Simulation summary

At the HISS level, the fluorine-on-oxygen substitutional defect in InGaZnO4 (amorphous, 3 K/ps cooling) (per-site values, averaged) (remark: a learned potential made the glass; not checked against measurements; some sites trap no further electrons; some of its traps are shallow in r2SCAN, and may ionise in a larger cell) shows a (+/−) charge transition level below the CBM of -0.44 eV.